Formula & Space group & Method & Permittivity at 633 nm (ε1) & Permittivity at 633 nm (ε2) \\
\hline
rhombohedral Y$_{2}$Ir$_{7}$ & R$\bar{3}$m & r²SCAN & -9.9 & 32 \\
BaPb3-type yttrium trialuminide & - & r²SCAN & 2.4 & 28 \\
rhombohedral CaSn$_{2}$As$_{2}$ & R$\bar{3}$m & r2SCAN+rVV10 & 19 & 14 \\
cubic HfTiMoPt & F$\bar{4}$3m & r²SCAN & 1.8 & 27 \\
cubic WFe$_{4}$Zn & F$\bar{4}$3m & r²SCAN & 4.8 & 23 \\
monoclinic Ba$_{5}$Pd$_{2}$Zn$_{5}$ & C2/m & r²SCAN & -8.4 & 10 \\
V2Co3Ga2 & R-3m & r²SCAN & 22 & 25 \\
Ca5In & P4/mmm & r²SCAN & -8.6 & 4.5 \\
Sc3Au4Zn2In2 & P-3m1 & r²SCAN & -8.3 & 15 \\
trigonal HgSbAs & P3m1 & r2SCAN+rVV10 & 6.7 & 43 \\
Ba3Ir4Ge4 & I-43m & r²SCAN & 5.6 & 14 \\
Ba3Y3ScTe8 & R-3m & r2SCAN+rVV10 & 5.9 & 0.94 \\
Sc2RuAg2 & I4/mmm & r²SCAN & 0.87 & 16 \\
orthorhombic Y$_{3}$Mg$_{2}$RhIr$_{2}$Sn & Amm2 & r²SCAN & -0.62 & 17 \\
hexagonal ScRu$_{6}$As$_{4}$ & P$\bar{6}$m2 & r²SCAN & 5.3 & 25 \\
monoclinic Rh$_{5}$Ir$_{2}$Pt$_{5}$ & C2/m & r²SCAN & -31 & 29 \\